Calculations on tetragonal NbO(PO4) with r²SCAN yield a lattice contribution to the thermal conductivity at 600 K, maximized over direction (Boltzmann equation, r2SCAN functional) of 5.31 W m⁻¹ K⁻¹, a thermal-conductivity-weighted median phonon mean free path at 600 K from r2SCAN BTE calculations of 8.7 nm, an isotopically pure average lattice thermal conductivity at 600 K (r2SCAN, BTE) of 4.72 W m⁻¹ K⁻¹ and a four-phonon contribution to the total scattering rate of heat-carrying phonons at 600 K (BTE, r2SCAN) of 23 %. With r²SCAN, we obtain for LiNbO3-type MgTiO3 (temperature: 600) a lattice contribution to the thermal conductivity at 600 K, maximized over direction (Boltzmann equation, r2SCAN functional) of 6.18 W m⁻¹ K⁻¹, a κ_lat along the lowest-conductivity axis (T = 600 K, BTE, r²SCAN) of 5.86 W m⁻¹ K⁻¹, a κL anisotropy (max/min) at 600 K from the r²SCAN phonon BTE of 1.05, an isotopically pure average lattice thermal conductivity at 600 K (r2SCAN, BTE) of 6.10 W m⁻¹ K⁻¹, a mean relative phonon linewidth at 600 K (BTE, r2SCAN) of 3.2 % and an off-diagonal share of the lattice thermal conductivity at 600 K from r2SCAN Boltzmann transport of 14 %.